DFT (PBEsol) predicts that Hf2WSiO8 (space group I-4m2, tetragonal) has a mass density of 8.236 g/cm3, a nearest-neighbor distance averaged over all atoms of 1.817 angstrom, a unit-cell parameter a of 6.648 angstrom, a unit-cell parameter c of 6.358 angstrom and a mean W-site bond distance (CN = 4) of 1.859 angstrom. DFT (PBEsol) gives Fe2As (space group P4/nmm, tetragonal) (FM spin arrangement) a net spin moment of 1.05 μB per atom.